At the DFT (r2SCAN) level, MgPtAl (F-43m) shows a ⟨ε_2^inter⟩ (λ = 800–2500 nm) of 25.0, a spectrally averaged (700–1350 nm) volume-normalised absorption of a small nanosphere in water of 2.9 μm² per μm³ and a spectrally averaged (400–700 nm) volume-normalised absorption of a small nanosphere in water of 26.2 μm² per μm³.
According to r2SCAN, from the Fermi surface, Nb₃Se₄ (P6₃/m) has an average plasma frequency of 1.67 eV.
At the r2SCAN+rVV10 level, AcGaO3 (Cm) shows a volume of 15.4 Å^3/atom.
At the DFT (r2SCAN) level, PtZnGe (Pnma) shows a volume of 16.2 Å^3/atom.
According to rev-vdW-DF2, PdTe2 (P-3m1) has a ρ of 8.10 g/cc, an energy above the convex hull of competing phases of -46 meV atom⁻¹ and a density of states at the Fermi energy of 0.50 per eV per atom. When PdTe2 (P-3m1) is measured, the density is 8.29 g/cm³ (CdI2 type, polycrystal).
According to DFT (r2SCAN), Pt₄Sr₄GeP₃ (P6̄m2) has a ρ of 7.97 g/cc, an energy above the convex hull of competing phases of 35 meV atom⁻¹, a cohesive energy of 4.82 eV/atom and a density of states at the Fermi energy of 0.48 per eV per atom.
According to r2SCAN+rVV10, Au₃AgRbCs₃ (R3̄m) has a ρ of 6.70 g/cc, an energy above the convex hull of competing phases of 62 meV atom⁻¹, a cohesive energy of 2.40 eV/atom and a density of states at the Fermi energy of 0.01 per eV per atom.
According to r2SCAN+D3, SrIrN (P42/mmc) has a magnetic moment of 0.00 μB per atom.
According to r2SCAN, quasi-harmonic to first order, LiPd2Ga3 (P-3m1) has a direction-averaged linear expansion coefficient α_L(300 K) computed with the r2SCAN functional of 20.1 ppm/°C, a r2SCAN Grüneisen parameter γ at room temperature of 2.42 and a r2SCAN thermal pressure coefficient at room temperature of 6.53 MPa/K.
At the r2SCAN+rVV10 level, CaHSI (Ima2) shows a dn_avg/dP of 41.59 10⁻³ per GPa, a max. stress optical coefficient (SOC) of 6.86 per TPa, a largest longitudinal-mode acousto-optic figure of merit of 42.6 10⁻¹⁵ s³/kg and a maximum Brillouin figure of merit n⁷p²/(ρv) of 546.7 10⁻⁹ m² s/kg.
At the hybrid DFT (HSE06) level, LiKS (P4/nmm) shows a calculated smallest direct band-gap energy E_g,dir of 4.18 eV, a ρ of 2.01 g/cc and an energy above the convex hull of competing phases of -30 meV atom⁻¹.
According to r2SCAN+rVV10, YSeBr (Pmmn) has an electron effective mass for density of states calculations of 1.97 m₀, a m*_e along the lightest axis of 0.73 m₀, an effective electron mass m_n* in the direction of largest mass of 1.38 m₀, a splitting between the lowest and next conduction bands at the conduction band minimum of 0.60 eV, a density of states effective mass of holes m_dh of 1.87 m₀ and a smallest principal effective mass of holes of 0.44 m₀.